Within DFT-HSE06, Cu substituting for Pd in Ir2PdZn4 [I4/mmm] (1 in 4) is found to have a density of states within about 0.4 eV of the Fermi level of 0.189 states/eV per atom.